Simulation summary

amorphous gallium zinc oxide with an atomic Ga:Zn ratio of 1:5, O atom (bonded to 4 Zn; 2.11 Å from the defect) at interstitial H (charge -1; as a hydroxyl; nearest metals Zn at 2.3 Å, Zn at 2.3 Å, Zn at 2.4 Å, Zn at 2.4 Å and Zn at 2.5 Å)
functional: r²SCAN
remark: not checked against measurements; a learned potential made the glass; it may ionize in a larger cell; metals trap two of the electrons, and in HSE06 such forms are almost never as stable as charge +1; includes a lasting rearrangement of the glass; without the cell's charged background, about 0.2 eV higher per unit of positive charge; with the core hole its sign may differ
O 1s XPS binding energy shift (initial-state approximation) referenced to the mean of all O sites in the defect-free film: -0.47 eV
initial-state O 1s core-level binding energy shift relative to the same atom in the defect-free structure: -0.05 eV

amorphous In-Ga oxide (In:Ga = 1:5), O atom (bonded to 1 In and 2 Ga; 3.86 Å from the defect) at interstitial H (charge -1; as H on metal; nearest metals Ga at 1.5 Å, Ga at 2.7 Å, Ga at 2.9 Å, In at 3.2 Å and Ga at 3.3 Å)
functional: r²SCAN
remark: not checked against measurements; a learned potential made the glass; usually not the lowest form at this charge; includes a lasting rearrangement of the glass; without the cell's charged background, about 0.2 eV higher per unit of positive charge; with the core hole its sign may differ
O 1s XPS binding energy shift (initial-state approximation) referenced to the mean of all O sites in the defect-free film: 0.07 eV
initial-state O 1s core-level binding energy shift relative to the same atom in the defect-free structure: 0.20 eV

amorphous indium zinc oxide with an atomic In:Zn ratio of 1:5, O atom (bonded to 1 In and 3 Zn; 2.99 Å from the defect) at an O vacancy holding one H (charge +1; as H on metal; the missing O was bonded to 4 Zn; nearest metals Zn at 1.9 Å, Zn at 2.0 Å, Zn at 2.1 Å, Zn at 3.1 Å and Zn at 3.1 Å)
functional: r²SCAN
remark: not checked against measurements; a learned potential made the glass; without the cell's charged background, about 0.2 eV higher per unit of positive charge; with the core hole its sign may differ
O 1s XPS binding energy shift (initial-state approximation) referenced to the mean of all O sites in the defect-free film: 0.06 eV
initial-state O 1s core-level binding energy shift relative to the same atom in the defect-free structure: -0.10 eV

amorphous In-Ga-Zn oxide (In:Ga:Zn = 3:2:1), O atom (bonded to 3 Ga; 3.82 Å from the defect) at interstitial H (charge -1; as H on metal; nearest metals Zn at 1.7 Å, In at 1.8 Å, In at 2.6 Å, In at 3.3 Å and Ga at 3.7 Å)
functional: r²SCAN
remark: not checked against measurements; a learned potential made the glass; usually not the lowest form at this charge; without the cell's charged background, about 0.2 eV higher per unit of positive charge; with the core hole its sign may differ
O 1s XPS binding energy shift (initial-state approximation) referenced to the mean of all O sites in the defect-free film: 0.90 eV
initial-state O 1s core-level binding energy shift relative to the same atom in the defect-free structure: 0.13 eV

amorphous gallium zinc oxide with an atomic Ga:Zn ratio of 1:1, O atom (neighbours Ga at 1.85 Å (which has 4 O), Ga at 1.86 Å (5 O), Zn at 2.00 Å (4 O); 1.65 Å from the defect) at an O vacancy (charge +2; the missing O was bonded to 2 Ga and 1 Zn; nearest metals Zn at 1.8 Å, Ga at 2.0 Å, Ga at 2.4 Å, Ga at 3.0 Å and Zn at 3.2 Å)
functional: r²SCAN
remark: not checked against measurements; a learned potential made the glass; without the cell's charged background, about 0.2 eV higher per unit of positive charge; with the core hole its sign may differ
O 1s XPS binding energy shift (initial-state approximation) referenced to the mean of all O sites in the defect-free film: 0.35 eV
initial-state O 1s core-level binding energy shift relative to the same atom in the defect-free structure: 0.64 eV

amorphous indium gallium zinc oxide with an atomic ratio of In:Ga:Zn = 3:1:2, O atom (bonded to 2 In and 1 Zn; 3.12 Å from the defect) at an O vacancy holding two H (charge +2; as one H on metal and a hydroxyl; the missing O was bonded to 4 In; nearest metals In at 2.1 Å, In at 2.3 Å, In at 2.3 Å, In at 2.6 Å and Ga at 3.5 Å)
functional: r²SCAN
remark: not checked against measurements; a learned potential made the glass; without the cell's charged background, about 0.2 eV higher per unit of positive charge; with the core hole its sign may differ
O 1s XPS binding energy shift (initial-state approximation) referenced to the mean of all O sites in the defect-free film: -0.11 eV
initial-state O 1s core-level binding energy shift relative to the same atom in the defect-free structure: 0.10 eV

amorphous Ga2O3, O atom (bonded to 3 Ga; 3.52 Å from the defect) at an O vacancy holding two H (charge +2; as one H on metal and a hydroxyl; the missing O was bonded to 3 Ga; nearest metals Ga at 1.9 Å, Ga at 2.3 Å, Ga at 2.5 Å, Ga at 2.7 Å and Ga at 2.9 Å)
functional: r²SCAN
remark: not checked against measurements; a learned potential made the glass; without the cell's charged background, about 0.2 eV higher per unit of positive charge; with the core hole its sign may differ
O 1s XPS binding energy shift (initial-state approximation) referenced to the mean of all O sites in the defect-free film: 0.07 eV
initial-state O 1s core-level binding energy shift relative to the same atom in the defect-free structure: 0.10 eV

amorphous gallium zinc oxide with an atomic Ga:Zn ratio of 1:2, O atom (bonded to 1 Ga and 2 Zn; 3.31 Å from the defect) at an O vacancy holding one H (charge -1; as H on metal; the missing O was bonded to 1 Ga and 3 Zn; nearest metals Zn at 1.8 Å, Zn at 1.9 Å, Zn at 1.9 Å, Ga at 2.3 Å and Zn at 3.2 Å)
functional: r²SCAN
remark: not checked against measurements; a learned potential made the glass; metals trap two of the electrons, and in HSE06 such forms are almost never as stable as charge +1; without the cell's charged background, about 0.2 eV higher per unit of positive charge; with the core hole its sign may differ
O 1s XPS binding energy shift (initial-state approximation) referenced to the mean of all O sites in the defect-free film: -0.27 eV
initial-state O 1s core-level binding energy shift relative to the same atom in the defect-free structure: 0.02 eV

amorphous indium gallium oxide with an atomic In:Ga ratio of 3:1, O atom (bonded to 3 In and 1 Ga; 2.64 Å from the defect) at two interstitial H from a split H2 (charge 0; as one H on metal and a hydroxyl; the metals nearest to either H are In at 1.9 Å, In at 2.4 Å, Ga at 2.4 Å, In at 2.5 Å and In at 2.9 Å)
functional: r²SCAN
remark: not checked against measurements; a learned potential made the glass; with the core hole its sign may differ
O 1s XPS binding energy shift (initial-state approximation) referenced to the mean of all O sites in the defect-free film: 0.10 eV
initial-state O 1s core-level binding energy shift relative to the same atom in the defect-free structure: 0.07 eV

amorphous indium gallium zinc oxide with an atomic ratio of In:Ga:Zn = 1:1:4, O atom (bonded to 1 In, 1 Ga and 2 Zn; 3.58 Å from the defect) at an O vacancy (charge +2; the missing O was bonded to 1 Ga and 2 Zn; nearest metals Zn at 2.1 Å, Zn at 2.3 Å, Ga at 2.9 Å, Zn at 3.1 Å and Zn at 3.2 Å)
functional: r²SCAN
remark: not checked against measurements; a learned potential made the glass; without the cell's charged background, about 0.2 eV higher per unit of positive charge; with the core hole its sign may differ
O 1s XPS binding energy shift (initial-state approximation) referenced to the mean of all O sites in the defect-free film: -0.29 eV
initial-state O 1s core-level binding energy shift relative to the same atom in the defect-free structure: -0.20 eV

amorphous indium gallium zinc oxide with an atomic ratio of In:Ga:Zn = 2:1:3, O atom (bonded to 1 In, 1 Ga and 2 Zn; 3.19 Å from the defect) at an O vacancy holding one H (charge +1; as H on metal; the missing O was bonded to 2 In and 1 Ga; nearest metals In at 2.1 Å, In at 2.3 Å, Ga at 2.7 Å, Zn at 3.0 Å and Ga at 3.2 Å)
functional: r²SCAN
remark: not checked against measurements; a learned potential made the glass; includes a lasting rearrangement of the glass; without the cell's charged background, about 0.2 eV higher per unit of positive charge; with the core hole its sign may differ
O 1s XPS binding energy shift (initial-state approximation) referenced to the mean of all O sites in the defect-free film: 0.19 eV
initial-state O 1s core-level binding energy shift relative to the same atom in the defect-free structure: 0.11 eV

amorphous indium zinc oxide with an atomic In:Zn ratio of 1:2, O atom (bonded to 1 In and 3 Zn; 2.77 Å from the defect) at interstitial H (charge -1; as H on metal; nearest metals In at 1.9 Å, In at 2.0 Å, Zn at 2.8 Å, In at 2.9 Å and Zn at 3.1 Å)
functional: r²SCAN
remark: not checked against measurements; a learned potential made the glass; usually not the lowest form at this charge; without the cell's charged background, about 0.2 eV higher per unit of positive charge; with the core hole its sign may differ
O 1s XPS binding energy shift (initial-state approximation) referenced to the mean of all O sites in the defect-free film: -0.66 eV
initial-state O 1s core-level binding energy shift relative to the same atom in the defect-free structure: -0.14 eV

amorphous In-Ga-Zn oxide (In:Ga:Zn = 5:1:6), O atom (bonded to 2 In and 1 Zn; to 3 In and 1 Zn without the defect; 2.80 Å from the defect) at an O vacancy with one H 2.4 Å away (charge -1; as H on metal; the missing O was bonded to 1 In and 2 Zn; the metals nearest to the vacant site are Zn at 1.5 Å, Zn at 1.6 Å, In at 2.4 Å, Zn at 2.8 Å and Zn at 2.9 Å)
functional: r²SCAN
remark: not checked against measurements; a learned potential made the glass; it may ionize in a larger cell; metals trap two of the electrons, and in HSE06 such forms are almost never as stable as charge +1; without the cell's charged background, about 0.2 eV higher per unit of positive charge; with the core hole its sign may differ
O 1s XPS binding energy shift (initial-state approximation) referenced to the mean of all O sites in the defect-free film: 0.29 eV
initial-state O 1s core-level binding energy shift relative to the same atom in the defect-free structure: 0.20 eV

amorphous indium gallium zinc oxide with an atomic ratio of In:Ga:Zn = 1:1:2, O atom (of a hydroxyl; neighbours Zn at 1.96 Å (which has 4 O), Zn at 2.00 Å (5 O), In at 2.29 Å (6 O); H at 1.020 Å; 1.02 Å from the defect) at interstitial H (charge +1; as a hydroxyl; nearest metals Zn at 2.4 Å, Zn at 2.4 Å, Zn at 2.5 Å, In at 2.7 Å and Zn at 2.8 Å)
functional: r²SCAN
remark: not checked against measurements; a learned potential made the glass; includes a lasting rearrangement of the glass; without the cell's charged background, about 0.2 eV higher per unit of positive charge; with the core hole its sign may differ
O 1s XPS binding energy shift (initial-state approximation) referenced to the mean of all O sites in the defect-free film: 0.31 eV
initial-state O 1s core-level binding energy shift relative to the same atom in the defect-free structure: 0.22 eV

amorphous indium zinc oxide with an atomic In:Zn ratio of 2:1, O atom (bonded to 3 In and 1 Zn; 3.19 Å from the defect) at an O vacancy holding one H (charge -1; as H on metal; the missing O was bonded to 3 In; nearest metals In at 1.7 Å, In at 1.9 Å, In at 2.2 Å, In at 3.3 Å and In at 3.7 Å)
functional: r²SCAN
remark: not checked against measurements; a learned potential made the glass; it may ionize in a larger cell; metals trap two of the electrons, and in HSE06 such forms are almost never as stable as charge +1; without the cell's charged background, about 0.2 eV higher per unit of positive charge; with the core hole its sign may differ
O 1s XPS binding energy shift (initial-state approximation) referenced to the mean of all O sites in the defect-free film: 0.38 eV
initial-state O 1s core-level binding energy shift relative to the same atom in the defect-free structure: 0.13 eV

amorphous indium zinc oxide with an atomic In:Zn ratio of 1:3, O atom (bonded to 4 Zn; 3.68 Å from the defect) at interstitial H (charge +1; as a hydroxyl; nearest metals Zn at 2.4 Å, In at 2.5 Å, Zn at 2.5 Å, In at 2.6 Å and Zn at 3.0 Å)
functional: r²SCAN
remark: not checked against measurements; a learned potential made the glass; without the cell's charged background, about 0.2 eV higher per unit of positive charge; with the core hole its sign may differ
O 1s XPS binding energy shift (initial-state approximation) referenced to the mean of all O sites in the defect-free film: -0.33 eV
initial-state O 1s core-level binding energy shift relative to the same atom in the defect-free structure: 0.03 eV

amorphous indium gallium oxide with an atomic In:Ga ratio of 1:2, O atom (bonded to 2 In and 2 Ga; 2.49 Å from the defect) at interstitial H (charge +1; as a hydroxyl; nearest metals Ga at 2.3 Å, In at 2.6 Å, In at 2.6 Å, Ga at 2.7 Å and Ga at 2.7 Å)
functional: r²SCAN
remark: not checked against measurements; a learned potential made the glass; without the cell's charged background, about 0.2 eV higher per unit of positive charge; with the core hole its sign may differ
O 1s XPS binding energy shift (initial-state approximation) referenced to the mean of all O sites in the defect-free film: -0.17 eV
initial-state O 1s core-level binding energy shift relative to the same atom in the defect-free structure: 0.01 eV

amorphous indium gallium oxide with an atomic In:Ga ratio of 1:1, O atom (bonded to 3 Ga; to 1 In and 3 Ga without the defect; 1.82 Å from the defect) at an O vacancy (charge +2; the missing O was bonded to 2 In and 2 Ga; nearest metals Ga at 2.0 Å, Ga at 2.1 Å, In at 2.4 Å, In at 2.5 Å and Ga at 3.2 Å)
functional: r²SCAN
remark: not checked against measurements; a learned potential made the glass; without the cell's charged background, about 0.2 eV higher per unit of positive charge; with the core hole its sign may differ
O 1s XPS binding energy shift (initial-state approximation) referenced to the mean of all O sites in the defect-free film: 0.33 eV
initial-state O 1s core-level binding energy shift relative to the same atom in the defect-free structure: -0.10 eV

a-InGaZnO4, O atom (bonded to 3 Ga and 1 Zn; 2.43 Å from the defect) at an O vacancy holding one H (charge -1; as H on metal; the missing O was bonded to 2 In and 1 Zn; nearest metals In at 1.8 Å, In at 1.9 Å, Zn at 2.2 Å, Ga at 2.8 Å and Ga at 3.0 Å)
functional: r²SCAN
remark: not checked against measurements; a learned potential made the glass; the structure isn't a minimum in HSE06; it may ionize in a larger cell; metals trap two of the electrons, and in HSE06 such forms are almost never as stable as charge +1; without the cell's charged background, about 0.2 eV higher per unit of positive charge; with the core hole its sign may differ
O 1s XPS binding energy shift (initial-state approximation) referenced to the mean of all O sites in the defect-free film: 0.26 eV
initial-state O 1s core-level binding energy shift relative to the same atom in the defect-free structure: -0.35 eV

amorphous indium gallium oxide with an atomic In:Ga ratio of 2:1, O atom (neighbours In at 2.08 Å (which has 5 O), In at 2.12 Å (5 O), In at 2.18 Å (5 O), In at 2.61 Å (6 O); 2.58 Å from the defect) at interstitial H (charge -1; as H on metal; nearest metals In at 1.9 Å, In at 1.9 Å, Ga at 2.3 Å, In at 3.2 Å and Ga at 3.3 Å)
functional: r²SCAN
remark: not checked against measurements; a learned potential made the glass; usually not the lowest form at this charge; without the cell's charged background, about 0.2 eV higher per unit of positive charge; with the core hole its sign may differ
O 1s XPS binding energy shift (initial-state approximation) referenced to the mean of all O sites in the defect-free film: -0.24 eV
initial-state O 1s core-level binding energy shift relative to the same atom in the defect-free structure: -0.70 eV

amorphous In-Zn oxide (In:Zn = 1:1), O atom (bonded to 2 In and 2 Zn; 3.05 Å from the defect) at interstitial H (charge -1; as H on metal; nearest metals Zn at 1.7 Å, Zn at 1.7 Å, Zn at 2.1 Å, In at 3.4 Å and Zn at 3.5 Å)
functional: r²SCAN
remark: not checked against measurements; a learned potential made the glass; usually not the lowest form at this charge; includes a lasting rearrangement of the glass; without the cell's charged background, about 0.2 eV higher per unit of positive charge; with the core hole its sign may differ
O 1s XPS binding energy shift (initial-state approximation) referenced to the mean of all O sites in the defect-free film: 0.09 eV
initial-state O 1s core-level binding energy shift relative to the same atom in the defect-free structure: -0.17 eV

amorphous indium gallium zinc oxide with an atomic ratio of In:Ga:Zn = 4:1:1, O atom (bonded to 2 Ga and 1 Zn; 4.00 Å from the defect) at an O vacancy (charge +2; the missing O was bonded to 2 In, 1 Ga and 1 Zn; nearest metals Zn at 2.2 Å, Ga at 2.3 Å, In at 2.5 Å, In at 2.5 Å and Ga at 3.2 Å)
functional: r²SCAN
remark: not checked against measurements; a learned potential made the glass; includes a lasting rearrangement of the glass; without the cell's charged background, about 0.2 eV higher per unit of positive charge; with the core hole its sign may differ
O 1s XPS binding energy shift (initial-state approximation) referenced to the mean of all O sites in the defect-free film: 0.29 eV
initial-state O 1s core-level binding energy shift relative to the same atom in the defect-free structure: -0.05 eV

amorphous In-Ga-Zn oxide (In:Ga:Zn = 2:1:2), O atom (neighbours Zn at 1.91 Å (which has 4 O), Ga at 1.94 Å (5 O), Ga at 1.97 Å (5 O), Zn at 2.25 Å (5 O)), defect-free, quenched sample 6
functional: r²SCAN
remark: not checked against measurements; a learned potential made the glass
O 1s XPS binding energy shift (initial-state approximation) referenced to the mean of all O sites in the defect-free film: -0.40 eV

amorphous indium gallium zinc oxide with an atomic ratio of In:Ga:Zn = 1:4:1, O atom (bonded to 2 Ga and 1 Zn; 2.98 Å from the defect) (the lower in shift of 2 such) at an O vacancy holding one H (charge +1; as H on metal; the missing O was bonded to 2 Ga and 1 Zn; nearest metals Ga at 1.9 Å, Ga at 1.9 Å, Zn at 2.3 Å, Zn at 3.6 Å and Zn at 3.7 Å)
functional: r²SCAN
remark: not checked against measurements; a learned potential made the glass; without the cell's charged background, about 0.2 eV higher per unit of positive charge; with the core hole its sign may differ
O 1s XPS binding energy shift (initial-state approximation) referenced to the mean of all O sites in the defect-free film: 0.16 eV
initial-state O 1s core-level binding energy shift relative to the same atom in the defect-free structure: 0.08 eV

amorphous indium gallium zinc oxide with an atomic ratio of In:Ga:Zn = 3:1:1, O atom (bonded to 1 In, 2 Ga and 1 Zn; 3.99 Å from the defect) at interstitial H (charge -1; as a hydroxyl; nearest metals Zn at 2.3 Å, In at 2.4 Å, In at 2.5 Å, In at 3.0 Å and In at 3.2 Å)
functional: r²SCAN
remark: not checked against measurements; a learned potential made the glass; it may ionize in a larger cell; metals trap two of the electrons, and in HSE06 such forms are almost never as stable as charge +1; without the cell's charged background, about 0.2 eV higher per unit of positive charge; with the core hole its sign may differ
O 1s XPS binding energy shift (initial-state approximation) referenced to the mean of all O sites in the defect-free film: 0.11 eV
initial-state O 1s core-level binding energy shift relative to the same atom in the defect-free structure: -0.10 eV

amorphous indium gallium zinc oxide with an atomic ratio of In:Ga:Zn = 5:1:3, O atom (bonded to 3 In and 1 Zn; 3.83 Å from the defect) at interstitial H (charge +1; as a hydroxyl; nearest metals Zn at 2.4 Å, Zn at 2.5 Å, Zn at 2.5 Å, In at 2.6 Å and In at 2.7 Å)
functional: r²SCAN
remark: not checked against measurements; a learned potential made the glass; the structure isn't a minimum in HSE06; includes a lasting rearrangement of the glass; without the cell's charged background, about 0.2 eV higher per unit of positive charge; with the core hole its sign may differ
O 1s XPS binding energy shift (initial-state approximation) referenced to the mean of all O sites in the defect-free film: 0.47 eV
initial-state O 1s core-level binding energy shift relative to the same atom in the defect-free structure: 0.11 eV

amorphous gallium zinc oxide with an atomic Ga:Zn ratio of 2:1, O atom (bonded to 2 Ga and 1 Zn; 3.02 Å from the defect) at an O vacancy (charge 0; the missing O was bonded to 2 Ga and 1 Zn; nearest metals Zn at 1.3 Å, Ga at 1.6 Å, Ga at 2.8 Å, Ga at 3.2 Å and Ga at 3.5 Å)
functional: r²SCAN
remark: not checked against measurements; a learned potential made the glass; includes a lasting rearrangement of the glass; with the core hole its sign may differ
O 1s XPS binding energy shift (initial-state approximation) referenced to the mean of all O sites in the defect-free film: 0.20 eV
initial-state O 1s core-level binding energy shift relative to the same atom in the defect-free structure: -0.09 eV

amorphous indium gallium zinc oxide with an atomic ratio of In:Ga:Zn = 1:3:6, O atom (neighbours Ga at 1.85 Å (which has 4 O), Ga at 1.86 Å (4 O), Zn at 1.95 Å (4 O); 3.64 Å from the defect) at an O vacancy holding two H (charge 0; as two H on metals; the missing O was bonded to 1 Ga and 3 Zn; nearest metals Ga at 1.6 Å, Zn at 2.1 Å, Zn at 2.2 Å, Zn at 2.7 Å and Zn at 3.4 Å)
functional: r²SCAN
remark: not checked against measurements; a learned potential made the glass; with the core hole its sign may differ
O 1s XPS binding energy shift (initial-state approximation) referenced to the mean of all O sites in the defect-free film: 0.14 eV
initial-state O 1s core-level binding energy shift relative to the same atom in the defect-free structure: -0.33 eV

amorphous In2O3, O atom (bonded to 4 In; 3.36 Å from the defect) at interstitial H (charge -1; as a hydroxyl; nearest metals In at 2.5 Å, In at 2.6 Å, In at 2.7 Å, In at 2.9 Å and In at 3.0 Å)
functional: r²SCAN
remark: not checked against measurements; a learned potential made the glass; it may ionize in a larger cell; metals trap two of the electrons, and in HSE06 such forms are almost never as stable as charge +1; without the cell's charged background, about 0.2 eV higher per unit of positive charge; with the core hole its sign may differ
O 1s XPS binding energy shift (initial-state approximation) referenced to the mean of all O sites in the defect-free film: 0.00 eV
initial-state O 1s core-level binding energy shift relative to the same atom in the defect-free structure: -0.02 eV

amorphous gallium zinc oxide with an atomic Ga:Zn ratio of 5:1, O atom (bonded to 3 Ga; 2.78 Å from the defect) at an O vacancy (charge +2; the missing O was bonded to 3 Ga; nearest metals Ga at 2.2 Å, Ga at 2.5 Å, Ga at 2.6 Å, Ga at 3.1 Å and Zn at 3.1 Å)
functional: r²SCAN
remark: not checked against measurements; a learned potential made the glass; without the cell's charged background, about 0.2 eV higher per unit of positive charge; with the core hole its sign may differ
O 1s XPS binding energy shift (initial-state approximation) referenced to the mean of all O sites in the defect-free film: 0.62 eV
initial-state O 1s core-level binding energy shift relative to the same atom in the defect-free structure: 0.41 eV

amorphous indium gallium zinc oxide with an atomic ratio of In:Ga:Zn = 4:2:3, O atom (bonded to 3 In; to 3 In and 1 Zn without the defect; 3.51 Å from the defect) at interstitial H (charge +1; as a hydroxyl; nearest metals In at 2.6 Å, In at 2.7 Å, In at 2.8 Å, In at 2.9 Å and Ga at 3.1 Å)
functional: r²SCAN
remark: not checked against measurements; a learned potential made the glass; without the cell's charged background, about 0.2 eV higher per unit of positive charge; with the core hole its sign may differ
O 1s XPS binding energy shift (initial-state approximation) referenced to the mean of all O sites in the defect-free film: 0.16 eV
initial-state O 1s core-level binding energy shift relative to the same atom in the defect-free structure: -0.17 eV

amorphous indium gallium zinc oxide with an atomic ratio of In:Ga:Zn = 2:3:1, O atom (bonded to 2 In and 1 Ga; 2.58 Å from the defect) at an O vacancy holding two H (charge 0; as two H on metals; the missing O was bonded to 1 In, 2 Ga and 1 Zn; nearest metals Ga at 2.0 Å, Ga at 2.2 Å, In at 2.3 Å, Zn at 2.8 Å and Ga at 3.4 Å)
functional: r²SCAN
remark: not checked against measurements; a learned potential made the glass; with the core hole its sign may differ
O 1s XPS binding energy shift (initial-state approximation) referenced to the mean of all O sites in the defect-free film: -0.22 eV
initial-state O 1s core-level binding energy shift relative to the same atom in the defect-free structure: 0.24 eV